## ferroelectric orthorhombic hafnium(IV) oxide, scandium atom occupying a hafnium lattice site, charge +1, spin 1, about C1 symmetry, nucleus: O with 1 Sc at 2.15 Å and 2 Hf at 2.23 to 2.25 Å, with the most spin, mean of 2 alike
HSE06 results
remark: a lower, rearranged state exists; the electron may be partly the host's own
isotropic part of the ¹⁷O hyperfine tensor: -23.8 MHz
anisotropic ¹⁷O hyperfine coupling constant b (A∥ = a + 2b): -60.7 MHz
e²qQ/h for ¹⁷O: -13.8 MHz
quadrupolar asymmetry parameter η_Q: 0.06
net spin within the atom's Voronoi cell: 0.813 electrons
net s-electron spin within the atom's projector augmented-wave sphere: 0.012 electrons